DFT results

Task: estimate the PW6B95-D3(BJ)//ωB97X-D3(BJ) result for gaseous MoH2(EtCp)I.
Answer: spin-state energy of the triplet with respect to the singlet 38.6 kJ/mol

Q: What does PW6B95-D3(BJ)//ωB97X-D3(BJ) give for gaseous RuBrCl3 (remark: a ground state's spin is unsure)?
A: The spin-state energy of the triplet with respect to the singlet is 25.2 kJ/mol and the energy of the quintet relative to the singlet is 21.8 kJ/mol.